First-principles data

PdLaRbO3 in C2/m, No. 12 | DFT (r2SCAN) | cell volume per atom: 16.9 Å^3/atom
AuNb4 in Fmmm, No. 69 | DFT (r2SCAN) | heat of formation: -0.08 eV/atom
BiPd9Mn2 in P4/mmm, No. 123 | DFT (r2SCAN) | elastic tensor component C11: 201 GPa | elastic tensor component C12: 134 GPa | elastic tensor component C13: 134 GPa | elastic tensor component C33: 190 GPa | elastic tensor component C44: 66.5 GPa | elastic tensor component C66: 68.2 GPa
Al2Au4MgSr in R-3m, No. 166 | DFT (r2SCAN) | CIELAB lightness L*: 87 | CIELAB a*: 4 | b*: 5 | C*ab: 6